First-principles data

Task: estimate the r2SCAN+rVV10 result for a 4-atom Co cluster on Si(111), with one CH3 on each top Si atom (remark: this method missed its lab check; reactions weren't searched for, so a lower one may exist).
Answer: energy of a form that breaks surface bonds, relative to the lowest intact form 0.82 eV

Q: What does r2SCAN+rVV10 give for Fe 4-atom cluster on α-cristobalite SiO<sub>2</sub>(101) with 4.9 F per square nanometre (remark: this method missed its lab check; reactions weren't searched for, so a lower one may exist)?
A: The energy of a form that breaks surface bonds, relative to the lowest intact form is -0.62 eV.